* ordered ZnS₀.₅Se₀.₅ [R3m], V_Se⁰ defect (site 2 of 2), 32-atom cell: DFT (PBEsol) computed widest band gap in the vicinity of the Fermi level 1.223 eV, computed energy of the lowest unoccupied state relative to the highest occupied state 1.223 eV
* MnFeAl2F10 [C2/m]: SevenNet-l3i5 (machine-learned potential) incompressibility 93 GPa
* delta-iron(II) selenide: DFT-LDA N(E) within ~0.4 eV of E_F 1.219 states/eV per atom, spin polarization P close to the Fermi level -42.33 %, highest spin moment of any atom 2.063 Bohr magnetons
* B11 TiCu, (101) slab, 16.6 Å film: DFT (PBE) N(E) within ~0.2 eV of E_F 0.808 states/eV per atom
* InCu₃O₂ [R-3m], (0001) slab, 6.5 Å film: DFT (PBEsol) E_vac − E_VBM 4.79 eV
* V3B4 [Immm]: PET-MAD-S 1.6 (machine-learned potential) E_form -0.89 eV atom⁻¹ [experiment: formation enthalpy = -486.6 kJ/mol (298 K)]
* ordered W₀.₅Mo₀.₅Al₅ [P312]: rSCAN N(E) within ~0.4 eV of E_F 0.176 states/eV per atom
* Cu₃Se₂ [Cm], V_Cu⁰ defect (7-fold site), 30-atom cell: DFT (PBEsol) (remark: doubtful) N(E) within ~0.4 eV of E_F 0.601 states/eV per atom
* Y₂Ti₂GeSi [P4mm], Sn_Ge defect, 1 in 4: DFT (PBE) (remark: doubtful: it includes the strain energy of another functional's geometry) energy of substitution 0.72 eV
* rutile SnO2 [P42/mnm], (100) surface, 11.9 Å film: rSCAN electron affinity χ 6.59 eV [experiment: SnO2 (P42/mnm): electron affinity = 4.8 eV]
* Rb2CaHfSe4 [C2/m], (010) surface, 6.1 Å film: DFT-LDA (remark: doubtful: it includes the strain energy of another functional's geometry) surface energy 0.68 J m⁻²
* In₃GaSe₃S [Pm], two-dimensional (2D) nanosheet, 2 layers: PBE+D3(BJ) computed band gap 1.15 eV
* diamond cubic silicon [Fd-3m], (001) slab, 9.5 Å film, hydrogen-capped: DFT (PBEsol) electron affinity χ 3.88 eV
* InAl₄P₃As₂ [R3m]: DFT (PBEsol) computed widest band gap in the vicinity of the Fermi level 1.165 eV, computed energy of the lowest unoccupied state relative to the highest occupied state 1.165 eV
* ordered Ga₀.₅Al₀.₅N [Cm], Gaᵢ⁰ defect, 48-atom cell: DFT (PBE) net spin magnetisation per cell 1 Bohr magnetons, highest spin moment of any atom 0.070 Bohr magnetons
* Sc₃InGa₂N₆ [C2/m]: r2SCAN meta-GGA (remark: doubtful) m_e* 0.59 m₀
* GaAl₂NAs₂ [Imm2], (100) slab, 7.6 Å film: DFT (PBE) electron affinity χ 3.86 eV
* TaNbC2 [P4/mmm]: DFT-LDA volume per atom 10.7 A^3/atom
* Sc₂In [P6₃/mmc], (10-10) slab, 12.9 Å film: MACE-MPA-0 (machine-learned potential) surface energy 1.25 J m⁻²
* MgO [Fm-3m], Cu substituting for Mg, 1 in 27: r2SCAN meta-GGA net spin magnetisation per cell 0.999 Bohr magnetons, highest spin moment of any atom 0.640 Bohr magnetons
* IrPd₃ [P2₁/m], (010) slab, 3.9 Å film: DFT (PBEsol) surface energy 2.18 J m⁻²
* CuAu-ordered In₀.₅Ga₀.₅P [P-4m2]: DFT (PBEsol) (remark: doubtful) orientationally averaged electronic relative permittivity ε_r,∞ 11.34, mean long-wavelength refractive index 3.367
* GaAl₃Sb₃As [Pm]: PET-MAD-S 1.6 (machine-learned potential) G_VRH 30.51 GPa, Young's modulus (Voigt–Reuss–Hill average) 77.23 GPa, Γ-point frequency of the computational cell's topmost phonon branch 330.9 cm⁻¹, E_mix (ref. GaAl₃Sb₄ and GaAl₃As₄, both Pm) 21.69 meV/atom, polycrystalline Poisson's ratio ν (Hill average) 0.266, empirical-model Hv 4.607 GPa
* delafossite LaCuO₂: HSE06 hybrid DFT computed minimum vertical band gap 4.194 eV
* ordered SiAs₀.₅P₀.₅, two-dimensional (2D) nanosheet: PBE+D3(BJ) (remark: doubtful) electron affinity χ 3.85 eV
* Hg₂PBr [R3m], two-dimensional (2D) nanosheet, 1 layer: DFT-LDA cleaving energy 0.23 J m⁻²
* MoRu₂Al [Fm-3m], Re_Mo defect, 1 in 8: revPBE (remark: doubtful: it includes the strain energy of another functional's geometry) energy of substitution 0.81 eV
* magnesium cyanamide [C2/m]: DFT (PBEsol) low-frequency dielectric constant 8.3
* SnCN₂H₅IBr₂ [Pm]: PBEsol+D3 E_form -0.70 eV atom⁻¹
* LiZnN, (110) film, about 10 Å thick: rSCAN electron affinity χ 3.16 eV
* ordered CdS₀.₅Se₀.₅ [P4/nmm], (100) slab, 6.0 Å film: DFT (PBEsol) computed band gap 0.00 eV
* ordered SnS₁.₂₅Se₀.₇₅ [Cm], V_S⁰ defect (site 1 of 4), 24-atom cell: DFT (PBEsol) average outward displacement of the defect's nearest neighbors 0.072 angstrom, maximum change in position of a host atom 0.559 angstrom